{"compound": "amorphous InGaZnO4 of low density (5.53 g/cm³)", "system": "O atom (bonded to 2 In and 2 Zn; 3.44 Å from the defect) at interstitial H (charge +1; as a hydroxyl; nearest metals In at 2.6 Å, In at 2.7 Å, Zn at 2.8 Å, Zn at 3.0 Å and In at 3.1 Å)", "method": "LAK on r2SCAN geometries", "remark": "such values missed their lab check; a learned potential made the glass; the sign means little, as η is near 1", "¹⁷O quadrupolar coupling constant C_Q [MHz]": -1.90}
{"compound": "(101)-oriented α-cristobalite SiO2 with a single-silanol surface concentration of 4.9 × 10¹⁴ cm⁻²", "system": "N atom (in C9H27N3Sn; bonded to H, 2 C and Sn) of reacted Sn(iPr)(NMe2)3 (turned into C9H27N3Sn (with H2 from the slab, on O)), coverage = 0.61/nm2", "method": "HSE06 ΔSCF on r2SCAN+rVV10 geometries", "remark": "its lab check passed, but had no case like this; other products may be lower", "BE(N 1s) relative to E_vac of the surface prior to adsorption (single-line experimental calibration) [eV]": 406.38}
{"compound": "mixed H/Br-terminated Si(100)-(2×1), made from the one-H-per-dimer-atom surface by replacing 5.1 H per nm² with Br", "system": "reaction H(surface) + HBr(g) → Br(surface) + H2(g), simulation cell with a 1.18 nm² cross-section parallel to the surface", "method": "rev-vdW-DF2//r2SCAN+rVV10", "remark": "r2SCAN+rVV10 missed its lab check on metals", "integral reaction energy at this coverage, averaged from zero coverage [eV]": -0.88, "mean differential reaction energy over the coverage step from 3.4 per nm² to this coverage [eV]": -0.81}
{"compound": "chlorinated (-111) facet of m-HfO2 carrying 9.2 Cl per square nanometre", "system": "reaction Hf* + Cl* + HCOOH(g) → Hf(HCOO)* + HCl(g) at a top Hf atom (originally bonded to 4 O and 3 Cl), simulation cell with a 1.31 nm² cross-section parallel to the surface", "method": "ωB97M-V//r2SCAN+rVV10", "remark": "not checked against measurements; a state may be metastable; includes the strain of a crowded layer; may include a rearrangement of the surface", "reaction energy of ligand uptake [eV]": -0.73}
{"compound": "an adlayer of CO on Ru(0001)", "system": "1.02 nm² cell", "method": "rev-vdW-DF2", "WF at 1.0 per nm² [eV]": 5.49, "average Bader charge per adsorbate at a coverage of 1.0 nm⁻² [e]": -0.24, "WF at 3.9 per nm² [eV]": 5.94, "average Bader charge per adsorbate at a coverage of 3.9 nm⁻² [e]": -0.23, "WF at 5.9 per nm² [eV]": 6.17, "average Bader charge per adsorbate at a coverage of 5.9 nm⁻² [e]": -0.22}
{"compound": "Σ41 (540)[001] symmetric tilt grain boundary in bcc Mo", "method": "r2SCAN meta-GGA", "remark": "this method missed its lab check", "EGB [J/m^2]": 1.458, "excess volume per unit area [angstrom]": 0.13}